tetragonal Br4CsInK2 in I4/mmm
functional: DFT (LDA)
remark: doubtful: it includes the strain energy of another functional's geometry
energy of mixing from K3InBr4 and Cs3InBr4 in the I4/mmm structure: 20.46 meV/atom